DFT results

According to MACE-MPA-0 (machine-learned potential), cubic perovskite GeTiO3 has a volume of 11.8 Å^3/atom.